Computed values

amorphous In-Zn-O with In:Zn = 1:2, In atom (bonded to 6 O; 3.88 Å from the defect) at an O vacancy holding one H (charge -1; as H on metal; the missing O was bonded to 3 In and 2 Zn; nearest metals In at 1.8 Å, Zn at 2.1 Å, In at 2.3 Å, In at 2.8 Å and Zn at 2.9 Å) by DFT (r2SCAN) (remark: not checked against measurements; a learned potential made the glass; it may ionize in a larger cell; metals trap two of the electrons, and in HSE06 such forms are almost never as stable as charge +1; without the cell's charged background, about 0.2 eV higher per unit of positive charge; with the core hole its sign may differ) -> In 1s BE shift (initial state only) vs. mean In BE of the defect-free film 0.01 eV, defect-induced initial-state shift in the In 1s binding energy of the same atom 0.07 eV
non-crystalline In–Ga–Zn oxide with [In]:[Ga]:[Zn] = 3:1:1, In atom (bonded to 6 O; 3.96 Å from the defect) at interstitial H (charge +1; as a hydroxyl; nearest metals Ga at 2.4 Å, In at 2.6 Å, Ga at 2.6 Å, In at 2.9 Å and In at 2.9 Å) by DFT (r2SCAN) (remark: not checked against measurements; a learned potential made the glass; without the cell's charged background, about 0.2 eV higher per unit of positive charge; with the core hole its sign may differ) -> In 1s BE shift (initial state only) vs. mean In BE of the defect-free film -0.11 eV, defect-induced initial-state shift in the In 1s binding energy of the same atom 0.12 eV
amorphous In-Ga-O with In:Ga = 2:1, In atom (bonded to 5 O and 1 H; to 6 O without the defect; 2.09 Å from the defect) at an O vacancy holding one H (charge +1; as H on metal; the missing O was bonded to 2 In and 1 Ga; nearest metals Ga at 1.9 Å, In at 2.3 Å, In at 2.6 Å, In at 3.2 Å and In at 3.4 Å) by DFT (r2SCAN) (remark: not checked against measurements; a learned potential made the glass; without the cell's charged background, about 0.2 eV higher per unit of positive charge; with the core hole its sign may differ) -> In 1s BE shift (initial state only) vs. mean In BE of the defect-free film 0.63 eV, defect-induced initial-state shift in the In 1s binding energy of the same atom 0.53 eV
amorphous In-Ga oxide (In:Ga = 1:2), In atom (bonded to 6 O; 3.78 Å from the defect) at an O vacancy (charge 0; the missing O was bonded to 2 In and 2 Ga; nearest metals In at 1.8 Å, Ga at 2.1 Å, Ga at 2.1 Å, In at 2.6 Å and Ga at 3.3 Å) by DFT (r2SCAN) (remark: not checked against measurements; a learned potential made the glass; with the core hole its sign may differ) -> In 1s BE shift (initial state only) vs. mean In BE of the defect-free film -0.52 eV, defect-induced initial-state shift in the In 1s binding energy of the same atom -0.10 eV
amorphous In-Zn oxide (In:Zn = 2:1), In atom (bonded to 6 O; to 5 O without the defect; 2.83 Å from the defect) at an O vacancy holding one H (charge +1; as H on metal; the missing O was bonded to 4 In; nearest metals In at 1.9 Å, In at 2.4 Å, In at 2.4 Å, In at 2.8 Å and Zn at 3.5 Å) by DFT (r2SCAN) (remark: not checked against measurements; a learned potential made the glass; without the cell's charged background, about 0.2 eV higher per unit of positive charge; with the core hole its sign may differ) -> In 1s BE shift (initial state only) vs. mean In BE of the defect-free film 0.27 eV, defect-induced initial-state shift in the In 1s binding energy of the same atom 0.30 eV
non-crystalline In–Ga–Zn oxide with [In]:[Ga]:[Zn] = 4:1:1, In atom (bonded to 6 O; 2.97 Å from the defect) (the lower in shift of 2 such) at interstitial H (charge -1; as a hydroxyl; nearest metals Zn at 2.4 Å, In at 2.5 Å, Zn at 2.7 Å, In at 2.8 Å and In at 3.0 Å) by DFT (r2SCAN) (remark: not checked against measurements; a learned potential made the glass; it may ionize in a larger cell; metals trap two of the electrons, and in HSE06 such forms are almost never as stable as charge +1; without the cell's charged background, about 0.2 eV higher per unit of positive charge; with the core hole its sign may differ) -> In 1s BE shift (initial state only) vs. mean In BE of the defect-free film -0.29 eV, defect-induced initial-state shift in the In 1s binding energy of the same atom 0.23 eV
amorphous In-Zn oxide (In:Zn = 1:1), In atom (bonded to 5 O and 1 H; to 5 O without the defect; 2.08 Å from the defect) at an O vacancy with one H 3.4 Å away (charge -1; as H on metal; the missing O was bonded to 3 In and 1 Zn; the metals nearest to the vacant site are Zn at 1.6 Å, In at 1.9 Å, In at 1.9 Å, In at 2.8 Å and In at 3.4 Å) by DFT (r2SCAN) (remark: not checked against measurements; a learned potential made the glass; it may ionize in a larger cell; metals trap two of the electrons, and in HSE06 such forms are almost never as stable as charge +1; without the cell's charged background, about 0.2 eV higher per unit of positive charge; with the core hole its sign may differ) -> In 1s BE shift (initial state only) vs. mean In BE of the defect-free film -0.09 eV, defect-induced initial-state shift in the In 1s binding energy of the same atom 0.04 eV
amorphous In-Zn-O with In:Zn = 5:1, In atom (bonded to 6 O; 3.64 Å from the defect) at two interstitial H from a split H2 (charge 0; as one H on metal and a hydroxyl; the metals nearest to either H are In at 1.8 Å, Zn at 2.3 Å, Zn at 2.4 Å, In at 2.8 Å and In at 2.8 Å) by DFT (r2SCAN) (remark: not checked against measurements; a learned potential made the glass; with the core hole its sign may differ) -> In 1s BE shift (initial state only) vs. mean In BE of the defect-free film -0.03 eV, defect-induced initial-state shift in the In 1s binding energy of the same atom -0.06 eV
amorphous In-Ga-Zn oxide (In:Ga:Zn = 5:1:6), In atom (bonded to 5 O and 1 H; to 6 O without the defect; 1.93 Å from the defect) at an O vacancy holding one H (charge +1; as H on metal; the missing O was bonded to 2 In and 2 Zn; nearest metals Zn at 1.7 Å, In at 2.0 Å, In at 2.6 Å, Zn at 2.8 Å and Zn at 3.0 Å) by DFT (r2SCAN) (remark: not checked against measurements; a learned potential made the glass; without the cell's charged background, about 0.2 eV higher per unit of positive charge; with the core hole its sign may differ) -> In 1s BE shift (initial state only) vs. mean In BE of the defect-free film 0.34 eV, defect-induced initial-state shift in the In 1s binding energy of the same atom 0.44 eV
amorphous In-Ga-Zn oxide (In:Ga:Zn = 1:2:1), In atom (bonded to 5 O; 2.61 Å from the defect) at interstitial H (charge +1; as a hydroxyl; nearest metals Zn at 2.4 Å, Ga at 2.4 Å, In at 2.6 Å, In at 2.6 Å and In at 2.7 Å) by DFT (r2SCAN) (remark: not checked against measurements; a learned potential made the glass; without the cell's charged background, about 0.2 eV higher per unit of positive charge; with the core hole its sign may differ) -> In 1s BE shift (initial state only) vs. mean In BE of the defect-free film 0.42 eV, defect-induced initial-state shift in the In 1s binding energy of the same atom 0.28 eV
amorphous In-Ga oxide (In:Ga = 3:1), In atom (with a share of the trapped electrons; neighbours O at 2.15, 2.15, 2.20, 2.28 and 2.33 Å; nearest metal In at 2.96 Å; 3.13 Å from the defect) at interstitial H (charge -1; as a hydroxyl; nearest metals Ga at 2.4 Å, In at 2.6 Å, In at 2.7 Å, In at 2.8 Å and In at 2.9 Å) by DFT (r2SCAN) (remark: not checked against measurements; a learned potential made the glass; metals trap two of the electrons, and in HSE06 such forms are almost never as stable as charge +1; includes a lasting rearrangement of the glass; without the cell's charged background, about 0.2 eV higher per unit of positive charge; with the core hole its sign may differ) -> In 1s BE shift (initial state only) vs. mean In BE of the defect-free film -0.07 eV, defect-induced initial-state shift in the In 1s binding energy of the same atom 0.72 eV
amorphous In2O3, In atom (bonded to 5 O; 3.91 Å from the defect) at interstitial H (charge -1; as H on metal; nearest metals In at 1.9 Å, In at 2.7 Å, In at 2.9 Å, In at 3.1 Å and In at 3.2 Å) by DFT (r2SCAN) (remark: not checked against measurements; a learned potential made the glass; usually not the lowest form at this charge; without the cell's charged background, about 0.2 eV higher per unit of positive charge; with the core hole its sign may differ) -> In 1s BE shift (initial state only) vs. mean In BE of the defect-free film -0.09 eV, defect-induced initial-state shift in the In 1s binding energy of the same atom 0.08 eV